compound, case, theory, remark, nuclear quadrupole coupling constant e²qQ/h of ⁶³Cu [MHz]
hexagonal La2O3, "Cu on the La site, charge +2, spin 1, about C1 symmetry, nucleus: Cu with 4 O at 1.84 to 1.88 Å and 2 La at 3.21 to 3.22 Å, part of the defect, 3.66 Å from the atom with the most spin", DD-PBE0 on HSE06 geometries, "not checked against measurements; a lower, rearranged state exists", 73.7